{"compound": "Ga2O3 in the amorphous state", "system": "O atom (bonded to 4 Ga; 2.94 Å from the defect) at interstitial H (charge +1; as a hydroxyl; nearest metals Ga at 2.5 Å, Ga at 2.7 Å, Ga at 2.8 Å, Ga at 2.8 Å and Ga at 2.8 Å)", "method": "LAK on r2SCAN geometries", "remark": "such values missed their lab check; a learned potential made the glass", "NQCC C_Q for ¹⁷O [MHz]": -1.05}
{"compound": "InGaZnO4 in the amorphous state", "system": "O atom (bonded to 4 Zn; 2.90 Å from the defect) at an O vacancy holding two H (charge 0; as two H on metals; the missing O was bonded to 3 In and 1 Zn; nearest metals In at 2.1 Å, In at 2.3 Å, Zn at 2.3 Å, In at 2.4 Å and Zn at 2.9 Å)", "method": "HSE06 on r2SCAN geometries", "remark": "such values missed their lab check; a learned potential made the glass; includes a lasting rearrangement of the glass", "NQCC C_Q for ¹⁷O [MHz]": 3.00}
{"compound": "amorphous oxide with a metal composition of In:Ga:Zn = 1:3:2", "system": "O atom (bonded to 1 In, 1 Ga and 1 Zn; 3.01 Å from the defect) at an O vacancy (charge 0; the missing O was bonded to 2 Ga and 1 Zn; nearest metals Ga at 1.6 Å, Ga at 1.7 Å, Zn at 1.8 Å, Ga at 3.7 Å and Zn at 3.9 Å)", "method": "LAK on r2SCAN geometries", "remark": "such values missed their lab check; a learned potential made the glass", "NQCC C_Q for ¹⁷O [MHz]": 4.90}
{"compound": "amorphous In-Zn-O with In:Zn = 5:1", "system": "O atom (bonded to 3 In and 1 Zn; to 4 In and 1 Zn without the defect; 3.32 Å from the defect) at an O vacancy (charge 0; the missing O was bonded to 4 In; nearest metals In at 1.8 Å, In at 2.0 Å, In at 2.8 Å, In at 2.8 Å and In at 3.7 Å)", "method": "LAK on r2SCAN geometries", "remark": "such values missed their lab check; a learned potential made the glass; the structure isn't a minimum in HSE06; it may ionize in a larger cell; includes a lasting rearrangement of the glass", "NQCC C_Q for ¹⁷O [MHz]": -1.72}
{"compound": "amorphous In-Ga oxide (In:Ga = 3:1)", "system": "O atom (bonded to 4 In; 3.64 Å from the defect) at an O vacancy (charge +2; the missing O was bonded to 4 In and 1 Ga; nearest metals Ga at 2.2 Å, In at 2.2 Å, In at 2.4 Å, In at 2.5 Å and In at 2.6 Å)", "method": "HSE06 on r2SCAN geometries", "remark": "such values missed their lab check; a learned potential made the glass; includes a lasting rearrangement of the glass", "NQCC C_Q for ¹⁷O [MHz]": 3.01}
{"compound": "amorphous In-Ga-Zn oxide (In:Ga:Zn = 5:1:3)", "system": "O atom (bonded to 3 In and 1 Zn at 1.92 to 2.48 Å), defect-free, quenched sample 2", "method": "LAK on r2SCAN geometries", "remark": "such values missed their lab check; a learned potential made the glass", "NQCC C_Q for ¹⁷O [MHz]": 2.62}
{"compound": "amorphous oxide with a metal composition of In:Ga:Zn = 2:1:1", "system": "O atom (bonded to 2 In and 1 Ga at 1.85 to 2.19 Å), defect-free quenched configuration #7", "method": "r2SCAN with semicore states", "remark": "such values missed their lab check; a learned potential made the glass", "NQCC C_Q for ¹⁷O [MHz]": 5.20}
{"compound": "amorphous In-Zn-O with In:Zn = 1:3", "system": "O atom (bonded to 1 In and 3 Zn; 3.17 Å from the defect) at interstitial H (charge -1; as a hydroxyl; nearest metals In at 2.3 Å, Zn at 2.4 Å, Zn at 2.6 Å, In at 2.7 Å and Zn at 2.7 Å)", "method": "HSE06 on r2SCAN geometries", "remark": "such values missed their lab check; a learned potential made the glass; it may ionize in a larger cell; metals trap two of the electrons, and in HSE06 such forms are almost never as stable as charge +1", "NQCC C_Q for ¹⁷O [MHz]": 1.60}
{"compound": "amorphous oxide with a metal composition of In:Ga:Zn = 4:2:3", "system": "O atom (bonded to 4 In at 2.13 to 2.39 Å), defect-free quenched configuration #3", "method": "LAK on r2SCAN geometries", "remark": "such values missed their lab check; a learned potential made the glass", "NQCC C_Q for ¹⁷O [MHz]": 2.98}
{"compound": "amorphous oxide with a metal composition of In:Ga:Zn = 1:2:1", "system": "O atom (bonded to 2 In and 2 Zn; 3.80 Å from the defect) at interstitial H (charge -1; as a hydroxyl; nearest metals Ga at 2.5 Å, Ga at 2.6 Å, Ga at 2.6 Å, Ga at 2.6 Å and In at 2.6 Å)", "method": "LAK on r2SCAN geometries", "remark": "such values missed their lab check; a learned potential made the glass; metals trap two of the electrons, and in HSE06 such forms are almost never as stable as charge +1", "NQCC C_Q for ¹⁷O [MHz]": -1.36}
{"compound": "amorphous oxide with a metal composition of In:Ga:Zn = 2:1:2", "system": "O atom (bonded to 3 In and 1 Zn; 2.98 Å from the defect) at interstitial H (charge +1; as a hydroxyl; nearest metals Zn at 2.4 Å, Zn at 2.5 Å, In at 2.8 Å, Ga at 3.0 Å and In at 3.1 Å)", "method": "HSE06 on r2SCAN geometries", "remark": "such values missed their lab check; a learned potential made the glass", "NQCC C_Q for ¹⁷O [MHz]": -3.55}
{"compound": "amorphous oxide with a metal composition of In:Ga:Zn = 3:1:2", "system": "O atom (bonded to 2 In and 2 Zn; 2.90 Å from the defect) at interstitial H (charge -1; as a hydroxyl; nearest metals Zn at 2.3 Å, Zn at 2.5 Å, In at 2.6 Å, In at 2.6 Å and In at 2.9 Å)", "method": "r2SCAN", "remark": "such values missed their lab check; a learned potential made the glass; it may ionize in a larger cell; metals trap two of the electrons, and in HSE06 such forms are almost never as stable as charge +1", "NQCC C_Q for ¹⁷O [MHz]": -2.06, "asymmetry parameter of the nuclear quadrupole interaction": 0.06}
{"compound": "amorphous oxide with a metal composition of In:Ga:Zn = 3:2:1", "system": "O atom (bonded to 2 In, 1 Ga and 1 Zn; 3.33 Å from the defect) at an O vacancy (charge 0; the missing O was bonded to 3 In and 1 Ga; nearest metals In at 1.4 Å, Ga at 2.1 Å, In at 2.3 Å, In at 2.6 Å and Zn at 3.3 Å)", "method": "HSE06 on r2SCAN geometries", "remark": "such values missed their lab check; a learned potential made the glass; it may ionize in a larger cell", "NQCC C_Q for ¹⁷O [MHz]": -2.94}
{"compound": "amorphous Ga-Zn oxide (Ga:Zn = 1:1)", "system": "O atom (bonded to 3 Ga at 1.80 to 1.88 Å), defect-free, quenched sample 2", "method": "HSE06 on r2SCAN geometries", "remark": "such values missed their lab check; a learned potential made the glass", "NQCC C_Q for ¹⁷O [MHz]": 4.76}
{"compound": "amorphous In-Zn-O with In:Zn = 1:1", "system": "O atom (bonded to 3 In; to 2 In and 2 Zn without the defect; 2.15 Å from the defect) at an O vacancy (charge +2; the missing O was bonded to 2 In and 1 Zn; nearest metals In at 2.0 Å, In at 2.1 Å, Zn at 2.8 Å, Zn at 3.3 Å and Zn at 3.5 Å)", "method": "r2SCAN", "remark": "such values missed their lab check; a learned potential made the glass", "NQCC C_Q for ¹⁷O [MHz]": 6.15, "asymmetry parameter of the nuclear quadrupole interaction": 0.38}
{"compound": "amorphous In-Ga-O with In:Ga = 1:5", "system": "O atom (bonded to 1 In and 2 Ga; 2.89 Å from the defect) at an O vacancy (charge +2; the missing O was bonded to 4 Ga; nearest metals Ga at 2.2 Å, Ga at 2.2 Å, Ga at 2.5 Å, Ga at 2.7 Å and Ga at 3.5 Å)", "method": "r2SCAN", "remark": "such values missed their lab check; a learned potential made the glass", "NQCC C_Q for ¹⁷O [MHz]": 5.79, "asymmetry parameter of the nuclear quadrupole interaction": 0.44}